Calculated properties

| compound | symmetry | method | computed band gap [eV] |
|---|---|---|---|
| YGeSbTe₄ | Pnma | HSE06 hybrid DFT | 0.80 |
| ULi₅S₅ | C2/m | r2SCAN meta-GGA | 1.39 |